Simulation summary

Task: estimate the r²SCAN result for monoclinic Ag3Nb4O12Rb in #8.
Answer: theoretical density 5.25 g/cc, energy relative to competing phases 20 meV per atom and cohesive energy per atom 5.70 eV per atom

Task: estimate the r2SCAN with independent particles and HSE06's gap, where absorption reaches 1 per μm result for zinc blende GaP in #216 (gap: HSE06, wavelength: 589, thickness: 500) (remark: by direct transitions alone, 0.58 eV above the indirect gap).
Answer: E(α = 1 μm⁻¹) 2.84 eV